- LaRu₂(111) [Fd3̄m] deposited on HgCdTe₂(001) [P4̄m2] [zincblende (100)]: r²SCAN+rVV10 shortest interfacial contact distance 2.63 Å, interface dipole -1.40 eV
- Ag(110) [Fm3̄m] deposited on La₂O₂Te(103) [I4/mmm]: r²SCAN+rVV10 shortest interfacial contact distance 2.37 Å, interface dipole 1.31 eV
- TaN(100) [Fm3̄m] deposited on Sb₂Te₃(0001) [R3̄m]: r²SCAN+rVV10 shortest interfacial contact distance 3.02 Å, interface dipole -0.952 eV
- P63/mmc Hf(10-11) on P21/c Ca3WO6(10-1): r²SCAN+rVV10 shortest interfacial contact distance 2.06 Å, interface dipole 1.22 eV
- Co₂Si(101) [Pnma] deposited on SrZn₂P₂(0001) [P3̄m1]: r²SCAN+rVV10 shortest interfacial contact distance 2.24 Å, interface dipole 0.976 eV
- LaBi(100) [Fm3̄m] deposited on ZnGeP₂(100) [I4̄2d]: r²SCAN+rVV10 shortest interfacial contact distance 2.59 Å, interface dipole -1.03 eV
- NdAlO₃(011̄2) [R3̄c] deposited on BiOCl(001) [P4/nmm]: r²SCAN+rVV10 shortest interfacial contact distance 2.97 Å
- CuS(0001) [P6₃/mmc] deposited on GeSb₂Te₄(0001) [R3̄m]: r²SCAN+rVV10 shortest interfacial contact distance 2.67 Å
- P6/mmm NbAu2(10-10) on F-43m InSb(111)B, fit 3: r²SCAN+rVV10 shortest interfacial contact distance 2.80 Å, interface dipole -0.644 eV
- HfSi(001) [Pnma] deposited on Zn₃Mo₂O₉(001) [P2₁/m]: r²SCAN+rVV10 shortest interfacial contact distance 2.03 Å, interface dipole -0.601 eV
- Ag(100) [Fm3̄m] deposited on LiF(100) [Fm3̄m], fit 2: r²SCAN+rVV10 shortest interfacial contact distance 2.84 Å, interface dipole 0.803 eV
- Fm-3m Au(111) on Fm-3m CaF2(111): r²SCAN+rVV10 shortest interfacial contact distance 2.81 Å, interface dipole 0.528 eV